Calculated properties

formula; space group; functional; maximum e_33 over all directions [C/m²]; largest longitudinal piezoelectric charge coefficient [pC/N]; max. piezo charge constant d (shear mode) [pC/N]; magnitude of the hydrostatic piezoelectric strain constant [pC/N]; maximum longitudinal piezoelectric voltage coefficient [mV m/N]; (k_t²)_max [%]
Ir₂NbScSb₂; Pmn2₁; r2SCAN; 0.49; 3.0; 5.1; 0.4; 14.6; 0.4
BeGeAsP; I212121; r2SCAN; 0.16; 1.1; 1.9; 0.0; 10.4; 0.1
TaHfScO₆; P4₂nm; r2SCAN; 0.13; 0.5; 1.0; 0.4; 1.7; 0.0
wurtzite-derived BeSiN₂; -; r2SCAN; 0.39; 0.8; 0.9; 0.1; 10.1; 0.3